{"compound": "Ge₂SnS₂Te", "space_group": "Imm2, orthorhombic", "method": "AM05", "average volume per atom [Å3/atom]": 23.9}
{"compound": "Li₄AuNiO₅", "space_group": "Cmcm, orthorhombic", "method": "r²SCAN", "maximum site-projected spin moment [μ_B]": 1.840}